First-principles data

formula; space group; case; method; result
ordered In₀.₇₅Ga₀.₂₅N; P3m1; (0001) plane strained biaxially by +1%; PET-OMat-S (machine-learned potential); "E_strain 2.288 meV per atom; ⟨σ∥⟩ (tension positive) 2.425 GPa"
scandium orthotantalate; Cmmm; (001) plane strained biaxially by -1.2%; DFT-PBE; "E_strain 4.009 meV per atom; ⟨σ∥⟩ (tension positive) -4.131 GPa"
BiGeSbTe₄; -; free-standing 2D crystal, -2% equibiaxial in-plane strain; PET-OMAD-S (machine-learned potential); "E_strain 4.617 meV per atom; average in-plane stress (tensile positive) -1.676 N/m"
ordered Na₀.₅Li₀.₅Te; P6₃/mmc; (0001) plane strained biaxially by -0.75%; DFT-PBEsol; "E_strain 0.621 meV per atom; ⟨σ∥⟩ (tension positive) -0.435 GPa"
ordered Si₂.₇₅Ge₀.₂₅N₄; P1; -2% uniaxial strain parallel to [001]; SevenNet-l3i5+D3(BJ) (machine-learned potential); "E_strain 4.228 meV per atom; applied uniaxial stress (σ > 0 for tension) -6.350 GPa"
cubic perovskite strontium titanium oxide; -; (001) in-plane biaxial strain of +1.5%, no out-of-plane cell relaxation; DFT-PBE; "E_strain 6.274 meV per atom; ⟨σ∥⟩ (tension positive) 5.620 GPa"
rock-salt magnesia; -; -1.6% uniaxial strain parallel to [111]; DFT (r2SCAN); "E_strain 2.920 meV per atom; applied uniaxial stress (σ > 0 for tension) -5.844 GPa"
Sn3S4Se2; P-3m1; -1.5% biaxial strain in the (0001) plane; MACE-MPA-0+D3(BJ) (machine-learned potential); "E_strain 5.376 meV per atom; ⟨σ∥⟩ (tension positive) -2.523 GPa"
ordered SrHf₀.₅Ti₀.₅O₃; P4/mmm; -2% uniaxial strain parallel to [100]; SevenNet-0 (machine-learned potential); "E_strain 4.052 meV per atom; applied uniaxial stress (σ > 0 for tension) -4.905 GPa"
ordered In₀.₅Al₁.₅O₃; R3; (0001) plane strained biaxially by +1%; MACE-MPA-0 (machine-learned potential); "E_strain 2.793 meV per atom; ⟨σ∥⟩ (tension positive) 4.537 GPa"
InAl5P2As4; Pmm2; -1.2% biaxial strain in the (010) plane; PET-OMat-S (machine-learned potential); "E_strain 3.076 meV per atom; ⟨σ∥⟩ (tension positive) -1.748 GPa"
In₆SSe₅; -; free-standing 2D crystal, +2% equibiaxial in-plane strain; DFT-PBE; "E_strain 5.359 meV per atom; average in-plane stress (tensile positive) 1.181 N/m"